TaWAu, (100) surface slab, ~8 Å thick, outermost Au replaced by Pt / DFT (PBEsol) / average nearest-neighbor distance 2.671 Å / thickness excluding van der Waals radii 6.644 Å / distance from a substituted site to the nearest host atom in the film 2.562 Å